DFT results

Q: What does RPBE give for diffusion of the interstitial B along the (103)[010] symmetric tilt grain boundary in C11b WSi2 (remark: not checked against measurements)?
A: The segregation energy from the same defect in bulk WSi2 (negative if bound) is -1.63 eV.

Task: estimate the PBEsol result for diffusion of the interstitial O along the coincidence interface of tetragonal WSi2(110) with Ti-terminated TiN(111) (matched at 4:9 surface cells, rotated by 0.2°, TiN strained by 1.2% and 0.4%) (remark: the same calculation in r2SCAN missed its lab check; an idealized interface).
Answer: segregation energy from the same defect in bulk WSi2 (negative if bound) -3.73 eV

Task: estimate the RPBE result for diffusion of the interstitial O along the coincidence interface of tetragonal WSi2(110) with Ta-terminated WC-type TaN(0001) (4:9 supercell match, relative rotation 0.2°, with the strain (3.1% and 2.3%) applied to TaN) (remark: the same calculation in r2SCAN missed its lab check; an idealized interface).
Answer: segregation energy from the same defect in bulk WSi2 (negative if bound) -3.93 eV